DFT results

layered hexagonal AlN co-doped with 8.33 cat% Mg and 8.33 cat% Si, held flat (stress-free, one quasi-random Al40Mg4Si4N48 cell) was studied in DFT (PBEsol) (remark: not checked against measurements), where its energy relative to the wurtzite phase equals 176.8 meV per formula unit. Within HSE06 on r2SCAN+rVV10 geometries, zinc-blende-type AlN alloyed with Mg and Zr at cation fractions of 12.5% and 12.5%, respectively (stress-free, one quasi-random Al36Mg6Zr6N48 cell) (remark: not checked against measurements) is found to have an energy relative to the wurtzite phase of 60.9 meV per formula unit. cubic rocksalt (B1) GaN with 2.08% boron substitution on the cation sublattice (stress-free, one quasi-random Ga47BN48 cell) was studied in DFT (PBEsol) (remark: the same calculation in r2SCAN+rVV10 missed its lab check), where its energy relative to the wurtzite phase equals 855.0 meV per formula unit. Al0.83Sc0.17N with 2.08% cation-site Y doping in the layered-hexagonal (h-BN-type) phase, layers held planar (stress-free, one quasi-random Al39Sc8YN48 cell) was studied in DFT-LDA (remark: not checked against measurements), where its energy relative to the wurtzite phase equals 101.1 meV per formula unit. (Ca, O)-codoped AlN in the layered hexagonal structure (buckling fixed at zero, 4.17% cation and 4.17% anion substitution, respectively) (stress-free, one quasi-random Al46Ca2N46O2 cell) was studied in HSE06 on r2SCAN+rVV10 geometries (remark: not checked against measurements), where its energy relative to the wurtzite phase equals 210.6 meV per formula unit. ZB AlN containing 8.33% yttrium (cation basis) (stress-free, one quasi-random Al44Y4N48 cell) was studied in HSE06 on r2SCAN+rVV10 geometries (remark: not checked against measurements), where its energy relative to the wurtzite phase equals 71.5 meV per formula unit. Within DFT (PBEsol), cubic rocksalt (B1) ZnO with 66.7% magnesium substitution on the cation sublattice (stress-free, one quasi-random Mg32Zn16O48 cell) (remark: the same calculation in r2SCAN+rVV10 missed its lab check) is found to have an energy relative to the wurtzite phase of -80.0 meV per formula unit. Within DFT (PBEsol), GaN with 25% cation-site In doping in the layered-hexagonal (h-BN-type) phase, layers held planar (stress-free, one quasi-random Ga36In12N48 cell) (remark: not checked against measurements) is found to have an energy relative to the wurtzite phase of 422.9 meV per formula unit. Within HSE06 on r2SCAN+rVV10 geometries, GaN with 4.17% cation-site In doping in the layered-hexagonal (h-BN-type) phase, layers held planar (stress-free, one quasi-random Ga46In2N48 cell) (remark: not checked against measurements) is found to have an energy relative to the wurtzite phase of 483.7 meV per formula unit. Within DFT-LDA, zinc blende GaN with Si on 6.25% of the cation sites and compensating vacancies on 2.08% of the cation sites (stress-free, one quasi-random Ga44Si3N48 cell) (remark: not checked against measurements) is found to have an energy relative to the wurtzite phase of 17.0 meV per formula unit. (Hf, C)-codoped rock-salt Al0.75Sc0.25N with 8.33% of the cations replaced by Hf and 8.33% of the anions by C (stress-free, one quasi-random Al32Sc12Hf4C4N44 cell) was studied in DFT (r2SCAN) (remark: the same calculation in r2SCAN+rVV10 missed its lab check), where its energy relative to the wurtzite phase equals 182.7 meV per formula unit. cubic rocksalt (B1) Al0.67Sc0.33N with 12.5% gadolinium substitution on the cation sublattice (stress-free, one quasi-random Al26Sc16Gd6N48 cell) was studied in DFT-LDA (remark: the same calculation in r2SCAN+rVV10 missed its lab check), where its energy relative to the wurtzite phase equals 81.2 meV per formula unit. Within DFT (r2SCAN), Ge-doped zinc-blende AlN (12.5% of cation sites) with 4.17% compensating cation vacancies (stress-free, one quasi-random Al40Ge6N48 cell) (remark: not checked against measurements) is found to have an energy relative to the wurtzite phase of 49.4 meV per formula unit. Within r2SCAN+rVV10, zinc-blende-type AlN alloyed with Zn and V at cation fractions of 16.7% and 8.33%, respectively (stress-free, one quasi-random Al36Zn8V4N48 cell) (remark: not checked against measurements; a structure has almost no gap, so the k-mesh may be too coarse) is found to have an energy relative to the wurtzite phase of 78.1 meV per formula unit. rock salt AlN with Nd on 8.33% of the cation sites (stress-free, one quasi-random Al44Nd4N48 cell) was studied in DFT (r2SCAN) (remark: the same calculation in r2SCAN+rVV10 missed its lab check), where its energy relative to the wurtzite phase equals 464.9 meV per formula unit. Within DFT-LDA, Hf-doped zinc-blende GaN (18.8% of cation sites) with 6.25% compensating cation vacancies (stress-free, one quasi-random Ga36Hf9N48 cell) (remark: not checked against measurements) is found to have an energy relative to the wurtzite phase of 44.1 meV per formula unit. layered hexagonal (held flat) GaN with Zn on 8.33% of the cation sites and Si on 8.33% of the cation sites (stress-free, one quasi-random Ga40Zn4Si4N48 cell) was studied in r2SCAN+rVV10 (remark: not checked against measurements), where its energy relative to the wurtzite phase equals 461.7 meV per formula unit. Within DFT (PBEsol), zinc blende Al0.83Sc0.17N with La on 4.17% of the cation sites (stress-free, one quasi-random Al38Sc8La2N48 cell) (remark: not checked against measurements) is found to have an energy relative to the wurtzite phase of 72.7 meV per formula unit. Within DFT (PBEsol), Zn/Hf co-doped rocksalt GaN with 12.5% Zn and 12.5% Hf on the cation sites (stress-free, one quasi-random Ga36Zn6Hf6N48 cell) (remark: the same calculation in r2SCAN+rVV10 missed its lab check) is found to have an energy relative to the wurtzite phase of 568.7 meV per formula unit. Within DFT (PBEsol), ZB Al0.83Sc0.17N containing 8.33% yttrium (cation basis) (stress-free, one quasi-random Al36Sc8Y4N48 cell) (remark: not checked against measurements) is found to have an energy relative to the wurtzite phase of 85.6 meV per formula unit. GaN with 4.17% cation-site B doping in the layered-hexagonal (h-BN-type) phase, layers held planar (stress-free, one quasi-random Ga46B2N48 cell) was studied in HSE06 on r2SCAN+rVV10 geometries (remark: not checked against measurements), where its energy relative to the wurtzite phase equals 469.1 meV per formula unit. cubic rocksalt (B1) Al0.83Sc0.17N with 4.17% gadolinium substitution on the cation sublattice (stress-free, one quasi-random Al38Sc8Gd2N48 cell) was studied in DFT (r2SCAN) (remark: the same calculation in r2SCAN+rVV10 missed its lab check), where its energy relative to the wurtzite phase equals 315.6 meV per formula unit. Within r2SCAN+rVV10, cubic rocksalt (B1) Ga0.75Sc0.25N with 16.7% indium substitution on the cation sublattice (stress-free, one quasi-random Ga28Sc12In8N48 cell) (remark: this method missed its lab check) is found to have an energy relative to the wurtzite phase of 416.4 meV per formula unit. layered hexagonal (held flat) GaN with Ca on 4.17% of the cation sites and Hf on 4.17% of the cation sites (stress-free, one quasi-random Ga44Ca2Hf2N48 cell) was studied in DFT (r2SCAN) (remark: not checked against measurements), where its energy relative to the wurtzite phase equals 419.1 meV per formula unit.